Calculated properties

1. monoclinic ZrO2, complex formed by F incorporated on the O sublattice and Y incorporated on the Zr sublattice, charge +1, spin 1/2, on the O site with 3 Zr at a mean 2.09 Å, about C1 symmetry, nucleus: Zr with 7 O at 2.07 to 2.19 Å, 2.16 Å from the atom with the most spin: HSE06 quadrupolar coupling constant of ⁹¹Zr -21.3 MHz, EFG asymmetry parameter η 0.71, spin-up minus spin-down electron count in the atom's Voronoi cell -0.018 electrons, integrated s spin density inside the atomic PAW sphere -0.003 electrons, integrated p spin density inside the atomic PAW sphere -0.001 electrons, d-projected spin magnetization within the atom's PAW sphere -0.014 electrons
2. ordered Hf0.5Zr0.5O2 in Pc, Sb incorporated on the Hf sublattice, polar orthorhombic phase, Hf and Zr in alternate (001) planes, charge 0, spin 1/2, about C1 symmetry, nucleus: Zr with 7 O at 2.05 to 2.31 Å, 3.6 Å from the atom with the most spin: DD-PBE0 on HSE06 geometries (remark: this charge is never the stable one) quadrupolar coupling constant of ⁹¹Zr -22.0 MHz, spin-up minus spin-down electron count in the atom's Voronoi cell 0.006 electrons